First-principles data

Q: What does RPBE on r2SCAN geometries give for Sn on Ti's site in Ti2AlC (P63/mmc) (remark: not checked against measurements)?
A: The solution energy of Sn relative to bulk Sn and bulk Ti is 3.44 eV.

Task: estimate the PBEsol on r2SCAN geometries result for an extra Ge atom in amorphous ZrO2 (charge +2, Fermi level at mid-gap, mean over cells' lowest sites) (remark: not checked against measurements; a learned potential made the glass).
Answer: solution energy with bulk germanium as the reference state -0.08 eV and incorporation energy relative to an isolated Ge atom -4.23 eV